GGA-PBEsol gives Hf2Mo2CN (Cmmm) a mean density of states in a window of roughly ±0.2 eV centred on EF of 0.594 states/eV per atom.
GGA-PBE gives the VNbCN (11-20) surface (P3m1) (d_slab = 4.3 Å) a WF of 3.56 eV.
GGA-PBE gives neutral V_Si in iridium zinc silicide Ir2ZnSi2 (P-3m1) (cell size N_atoms = 30) a mean radial shift ⟨Δr⟩ of the defect's first neighbours (negative if inward) of 0.353 Å and a maximum change in position of a host atom of 0.876 Å.
PW91 gives neutral B_i in WC-type NbN (36-atom supercell, N-rich conditions) (remark: doubtful: it includes the strain energy of another functional's geometry) an E_form of 4.77 eV.
r²SCAN predicts that Co_Ni (next to 8 Al and 3 Ti) in Ti2Ni2Cu2Al9 intermetallic (P3m1) (x_Co = 25%) has a mean density of states in a window of roughly ±0.4 eV centred on EF of 0.432 states/eV per atom.
PBE0@PBE gives corundum-type Ga2O3 a computed band gap of 4.68 eV. In experiments on it, the band gap is 5.1 eV (α, corundum).
r²SCAN predicts that Pd6Si2Ge (P3) has a mean density of states in a window of roughly ±0.4 eV centred on EF of 0.200 states/eV per atom.
PBE0@PBE predicts that the (111) surface of cubic BaCl2 (Fm-3m) (12.8 Å film) has a computed smallest direct gap of 7.466 eV.
GGA-PBEsol predicts that neutral Nb_Bi in lithium niobium bismuth oxide Li2NbBiO6 (R3) (40-atom supercell, referenced to the pure elements) has an E_form of -7.31 eV.
PW91 predicts that Mg_Ti (site 3 of 3) in titanium gallium aluminum carbide Ti6GaAlC2 (P4/mmm) (x_Mg = 8.33%) has a mean density of states in a window of roughly ±0.4 eV centred on EF of 0.655 states/eV per atom.
HSE06@PBE gives the zinc sulfide ZnS (P42/mnm) a computed smallest direct gap of 3.449 eV. Measurements on ZnS (zincblende, F-43m) find a band gap of 3.66 eV (300 K).
BLYP gives Ti2TaGe3 (P2/c) a volume per atom of 18.2 Å^3/atom.